With r2SCAN+rVV10, we obtain for La4CSeS2 in P2/m, #10 an ε2^inter(0.5 eV) of 33, an ε2^inter(0.75 eV) of 12, an ε2^inter(1 eV) of 7.5, an ε2^inter(1.25 eV) of 3.9, an ε2^inter(1.5 eV) of 4.0 and an ε2^inter(2 eV) of 3.6.
Calculations on ZrZn4 in Fm-3m with DFT-r2SCAN yield an ε2^inter(3 eV) of 17 and an ε2^inter(5 eV) of 9.8.